With ωB97M-V/C-PCM//B3LYP-D4, we obtain for the aqueous cleavage of the Si-O bond of Si(OH)3-OCH3 (a cluster model of deposited SiO2) by F⁻ (3 further explicit waters, etchant at 1 mol/L, associative path) (remark: this method missed its lab check) a ΔG of the reactant complex vs. separated reactants (25 °C) of 3.3 kJ mol⁻¹, an activation free energy from the separated reactants to the first transition state (Si–F bond formation) at 25 °C of 36.2 kJ mol⁻¹, a ΔG_IM relative to the sum of the isolated reactants (adduct intermediate, T = 25 °C) of 20.5 kJ mol⁻¹, a ΔG‡ of TS2 (Si–O scission with 2 H transfers, 25 °C) measured from the separated reactants of 62.9 kJ mol⁻¹ and a G_rel of the product complex (25 °C, reference: infinitely separated reactants) of 20.6 kJ mol⁻¹.
Calculations on the aqueous cleavage of the Ge-S bond of Ge(OH)3-SGeH3 (a cluster model of sulfur-passivated germanium) by HCl (3 additional explicit water molecules, 1 M preassociated etchant, associative pathway) with LC-ωPBE-D3(BJ)/SMD//B3LYP-D4 (remark: this method missed its lab check) yield a ΔG of the reactant complex vs. separated reactants (25 °C) of 13.8 kJ mol⁻¹, a Gibbs energy of activation for TS1 measured from the separated reactants (Ge-Cl formation and H transfer, 25 °C) of 74.6 kJ mol⁻¹, a ΔG_IM relative to the sum of the isolated reactants (adduct intermediate, T = 25 °C) of 72.0 kJ mol⁻¹ and a G_rel of the product complex (25 °C, reference: infinitely separated reactants) of 28.2 kJ mol⁻¹.
With r²SCAN-D4/SMD//B3LYP-D4, we obtain for the cleavage of the Si–Si bond in the Si cluster model Si(SiH3)F2-SiH3 by HF in water (6 additional explicit water molecules, 1 M etchant, associative mechanism) (remark: this method missed its lab check) a ΔG of the reactant complex vs. separated reactants (25 °C) of 23.4 kJ mol⁻¹, an activation free energy from the separated reactants to the first transition state (Si–F bond formation) at 25 °C of 25.4 kJ mol⁻¹, a ΔG of the first intermediate (adduct) vs. separated reactants at 25 °C of 3.9 kJ mol⁻¹, a Gibbs free energy of TS2 (Si–Si bond cleavage) relative to the separated reactants at 25 °C of 75.5 kJ mol⁻¹, a ΔG of the second intermediate vs. separated reactants (bond broken, new group bound to the center, 25 °C) of 67.9 kJ mol⁻¹ and a G_rel of the product complex (25 °C, reference: infinitely separated reactants) of -106.6 kJ mol⁻¹.
Calculations on Ge-H cleavage by HF(aq) in GeF3-H (3 additional explicit water molecules, 1 M etchant, associative mechanism) with ωB97M-V/C-PCM//B3LYP-D4 (remark: this method missed its lab check) yield a ΔG of the reactant complex vs. separated reactants (25 °C) of 40.8 kJ mol⁻¹, a ΔG of the first intermediate (adduct) vs. separated reactants at 25 °C of 9.9 kJ mol⁻¹, a Gibbs free energy of TS2 (Ge–F bond formation with H transfer) relative to the separated reactants at 25 °C of 54.3 kJ mol⁻¹, a G_rel of intermediate 2 (adduct, 25 °C, reference: reactants at infinite separation) of 13.3 kJ mol⁻¹, a Gibbs energy of the third transition state relative to the separated reactants (Ge-H breaks and H transfer, 25 °C) of 83.2 kJ/mol and a G_rel of the product complex (25 °C, reference: infinitely separated reactants) of -32.0 kJ mol⁻¹.
With LC-ωPBE-D3(BJ)/SMD//B3LYP-D4, we obtain for HCl attack on an In(OH)F(H2O)-OIn(OH)2(H2O) cluster representing In2O3 with In–O bond rupture in aqueous medium (explicit solvation by 3 extra waters, 1 molar etchant in preassociated form, bond from metal to entering group formed first) (remark: this method missed its lab check; includes the metal's uptake of water; the metal may hold too few waters; forms with a further bridge, which can be much lower, were left out) a ΔG of the reactant complex vs. separated reactants (25 °C) of -91.6 kJ mol⁻¹, an activation free energy from the separated reactants to the first transition state (In–Cl bond formation) at 25 °C of -48.4 kJ mol⁻¹, a G(intermediate) − G(separated reactants) at 25 °C (bond intact, new non-aqua ligand on the metal) of -110.6 kJ mol⁻¹, a Gibbs free energy of TS2 (In–O bond cleavage) relative to the separated reactants at 25 °C of -69.6 kJ mol⁻¹ and a G_rel of the product complex (25 °C, reference: infinitely separated reactants) of -74.4 kJ mol⁻¹.
With r²SCAN-D4/SMD//B3LYP-D4, we obtain for scission of the Si–N bond in a corner SiH-NH moiety of the Si4(NH)6 cage, a molecular model of silicon nitride with H substituents at the remaining corners, by aqueous F⁻ (3 additional explicit water molecules, 1 M etchant, associative mechanism) (remark: this method missed its lab check) a ΔG of the reactant complex vs. separated reactants (25 °C) of 23.6 kJ mol⁻¹, an activation free energy from the separated reactants to the first transition state (Si–F bond formation) at 25 °C of 48.4 kJ mol⁻¹, a ΔG of the first intermediate (adduct) vs. separated reactants at 25 °C of 25.4 kJ mol⁻¹, a Gibbs free energy of the second transition state (H transfer) relative to the separated reactants at 25 °C of 32.6 kJ mol⁻¹, a G_rel of intermediate 2 (adduct, 25 °C, reference: reactants at infinite separation) of 25.9 kJ mol⁻¹ and a G_rel of the product complex (25 °C, reference: infinitely separated reactants) of -60.4 kJ mol⁻¹.
Calculations on HF attack on a Ga(OH)2(H2O)-PH2 cluster representing GaP with Ga–P bond rupture in aqueous medium (microsolvated by 3 extra waters, 1 mol/L etchant, metal binds the entering ligand first) with PBE0-D3(BJ)/SMD//B3LYP-D4 (remark: this method missed its lab check; includes the metal's uptake of water; the metal may hold too few waters) yield a ΔG of the reactant complex vs. separated reactants (25 °C) of -20.3 kJ mol⁻¹, a Gibbs energy of the first transition state relative to the separated reactants (Ga-F forms, Ga-O breaks and 3 H transfers, 25 °C) of 21.5 kJ/mol, a ΔG of the first intermediate (bond unbroken, new non-aqua ligand on the metal) vs. separated reactants at 25 °C of -37.4 kJ mol⁻¹, a Gibbs free energy of the second transition state (H transfer) relative to the separated reactants at 25 °C of 26.5 kJ mol⁻¹, a relative free energy of the bond-intact second intermediate bearing a new non-aqua ligand on the metal (25 °C, sum of isolated reactants set to zero) of -9.5 kJ mol⁻¹ and a G_rel of the product complex (25 °C, reference: infinitely separated reactants) of -27.2 kJ mol⁻¹.
Calculations on the aqueous cleavage of the Si-N bond of Si(NHSiH3)2(OH)-NHSiH3 (a cluster model of silicon nitride) by F⁻ with NH4⁺ (3 further explicit waters, etchant at 1 mol/L, its parts already together, associative path) with r²SCAN-D4/SMD//B3LYP-D4 (remark: this method missed its lab check) yield a ΔG of the reactant complex vs. separated reactants (25 °C) of 10.6 kJ mol⁻¹, an activation free energy from the separated reactants to the first transition state (Si–F bond formation) at 25 °C of 77.3 kJ mol⁻¹, a ΔG_IM relative to the sum of the isolated reactants (adduct intermediate, T = 25 °C) of 19.6 kJ mol⁻¹, a Gibbs free energy of TS2 (Si–N bond cleavage) relative to the separated reactants at 25 °C of 20.1 kJ mol⁻¹ and a G_rel of the product complex (25 °C, reference: infinitely separated reactants) of -4.5 kJ mol⁻¹.